Calculated properties

compound & symmetry & theory & result \\
\hline
RbScGeBr$_3$Cl$_3$ & P1 & r²SCAN & formation energy -1.78 eV/atom \\
LaInSi$_2$ & P$\bar{3}$m1 & HSE06 & formation energy -0.44 eV/atom \\
Li$_2$Ga$_2$SeS$_3$ & C2 & SevenNet-0 (machine-learned potential) & formation energy -1.00 eV/atom \\
TaPd$_3$ & R$\bar{3}$m & LAK & computed band gap 0.00 eV \\